Q: What does PET-MAD-S 1.6+D3(BJ) (machine-learned potential) give for Ti₂PdPtGeSi [#115] (2/2 SL)?
A: The G_VRH is 64.44 GPa, the VRH Young's modulus is 170.3 GPa, the C11 is 256.4 GPa, the C12 is 92.39 GPa, the C13 is 128.1 GPa and the C33 is 219.4 GPa.

Task: estimate the PET-OMat-S+D3(BJ) (machine-learned potential) result for Ca₂SrMgSi₂ [#26] (1/1 SL).
Answer: G_VRH 26.52 GPa, VRH Young's modulus 64.71 GPa, maximum zone-centre phonon frequency ω_max of the modelled cell 273.0 cm-1, ν (Hill average) 0.220, longitudinal acoustic velocity (polycrystalline average) 5.239 km s⁻¹ and isotropic aggregate V_S 3.139 km s⁻¹

Task: estimate the DFT-PBEsol result for Au [#139].
Answer: DOS near E_F (about ±0.4 eV) 0.282 states/eV per atom

Q: What does DFT-PBEsol give for Al2Ga2SbAs3 [P3m1] (2 + 2 superlattice)?
A: The volume is 24.2 Å³/atom.